Calculations on K2PdF4(110) (C2/m) (film 15.0 angstroms in thickness) with r²SCAN yield a surface energy γ of 0.3 J/m2.
With vdW-DF-C09, we obtain for HfNb2Si2(100) (P4/mbm) (film 6.8 angstroms in thickness) (remark: doubtful: it includes the strain energy of another functional's geometry) a surface energy γ of 3.1 J/m2.
Calculations on the (110) surface of NbRu5Si4 (P4/mmm) (8.2 Å film) with HSE (remark: doubtful: it includes the strain energy of another functional's geometry) yield a surface energy γ of 2.3 J/m2.
With optB88-vdW, we obtain for WRu2Zn(110) (P4/mmm) (film 4.3 angstroms in thickness) (remark: doubtful: it includes the strain energy of another functional's geometry) a surface energy γ of 2.3 J/m2.